Calculated properties

rhombohedral Sn2(SO4)3 [R-3] was studied in r2SCAN, where its distance between the nearest sulfur and oxygen atoms equals 1.44 angstrom and its distance between the nearest tin and oxygen atoms equals 2.04 angstrom.

hexagonal HfTi2 [P-62m] was studied in r2SCAN, where its first-neighbor distance r(Ti–Ti) equals 2.88 angstrom and its distance between the nearest hafnium and titanium atoms equals 2.98 angstrom.

cubic Ba2PmSbO6 [Fm-3m] was studied in r2SCAN, where its distance between the nearest antimony and oxygen atoms equals 1.99 angstrom, its distance between the nearest promethium and oxygen atoms equals 2.29 angstrom and its distance between the nearest barium and oxygen atoms equals 3.03 angstrom.

Within r2SCAN, monoclinic Sr3CaCu [P21/m] is found to have a first-neighbor distance r(Cu–Cu) of 2.48 angstrom, a distance between the nearest strontium and copper atoms of 3.05 angstrom and a distance between the nearest strontium and calcium atoms of 3.88 angstrom.

Within r2SCAN, orthorhombic SrCa2CdF8 [Pmmm] is found to have a distance between the nearest cadmium and fluorine atoms of 2.33 angstrom, a distance between the nearest calcium and fluorine atoms of 2.35 angstrom and a distance between the nearest strontium and fluorine atoms of 2.44 angstrom.

LiRhF5 [C2/c] was studied in r2SCAN, where its distance between the nearest rhodium and fluorine atoms equals 1.88 angstrom and its distance between the nearest lithium and fluorine atoms equals 1.90 angstrom.

orthorhombic Sr4PtCu3 [Pmm2] was studied in r2SCAN, where its first-neighbor distance r(Cu–Cu) equals 2.48 angstrom, its distance between the nearest platinum and copper atoms equals 2.59 angstrom, its distance between the nearest strontium and copper atoms equals 3.11 angstrom and its distance between the nearest strontium and platinum atoms equals 3.14 angstrom.

Within r2SCAN, monoclinic Li4GdSbO6 [C2] is found to have a distance between the nearest antimony and oxygen atoms of 2.00 angstrom, a distance between the nearest lithium and oxygen atoms of 2.01 angstrom and a distance between the nearest gadolinium and oxygen atoms of 2.27 angstrom.